First-principles data

Q: What does LC-ωPBE give for a threefold-coordinated Ga atom with one dangling bond and three N neighbours, near the interface between SiO2 and the polar faces of Al0.25Ga0.75N (0.6 Å into the Al0.25Ga0.75N from interface 1, the metal face, (0001), of Al0.25Ga0.75N against SiO2, total charge 0, reaction: Ga• + H2 → Ga-H + H) (remark: one path at one site in one model; not checked against measurements)?
A: The energy of the separated products relative to the separated reactants is 1.02 eV.

Task: estimate the rev-vdW-DF2//r2SCAN+rVV10 result for the reaction N-H* + YCp3 → N-Y(C5H5)2* + CpH (first ligand exchange) on β-Si3N4(0001) with NH2 at 6.0 × 10¹⁴ cm⁻² and NH at 6.0 × 10¹⁴ cm⁻² (1.50 nm² cell) (remark: r2SCAN+rVV10 missed its lab check on barriers).
Answer: forward barrier from the adsorbed state 1.62 eV, relative energy of the TS (separated reactants = 0) 0.71 eV, backward activation energy from the adsorbed product complex 0.66 eV and overall kinetic barrier (largest E_later − E_earlier over all pairs of states, counting desorption) 1.62 eV